| crystal | symmetry | theory | net magnetization [Bohr magnetons per atom] |
|---|---|---|---|
| Cs3BiS3 | P2_13, No. 198 | r2SCAN+rVV10 | 0.00 |
| BaPbTi2O6 | R3m, No. 160 | r2SCAN | 0.00 |